When Ru substituting for one Si atom at a depth of 0.5 Å in Si/Ti-terminated C54-TiSi₂(131) (lattice parameters a < b < c, Ru moves off the lattice site on relaxation) is calculated with rev-vdW-DF2 (remark: a host atom moved far off its site), the height of Ru above the clean surface's top atoms is -0.93 Å, the displacement of Ru from the lattice site is 1.06 Å, the distance from Ru to the nearest Si is 2.33 Å, the distance from Ru to the nearest Ti is 2.47 Å, the Bader charge of Ru is -1.44 e and the largest displacement of a host atom is 1.49 Å.